Simulation summary

NbAs (space group #59) | DFT (PBEsol) | net magnetic moment μ: 0.00 Bohr magnetons per atom
GeAs2O7 (space group #1) | r2SCAN+rVV10, averaged at 300 K | average hole effective mass: 6.35 m0
Tl2Mg7Zn15Te24 (space group #1) | HSEsol | calculated E_g (with SOC): 0.81 eV | calculated density: 5.30 g/cm³ | E_hull (compound itself excluded from the hull): 49 meV/atom
pyrochlore Lu2V2O7 (space group #227) | hybrid DFT (HSE06) | calculated E_gap: 2.09 eV
Zr3Si (space group P42/n), (510) surface | DFT (r2SCAN) | work function Φ: 3.53 eV
Sr3Sc2O5Te (space group #123) | DFT (r2SCAN) | K_0: 89 GPa
Mo2AlB2(001) surface (space group #119) | DFT (r2SCAN) | E_surf: 1.88 J m⁻²
MgSc4Al6O16 (space group #13) | DFT (r2SCAN) | calculated density: 3.43 g/cm³ | E_hull (compound itself excluded from the hull): 47 meV/atom | cohesive energy E_c: 6.59 eV atom⁻¹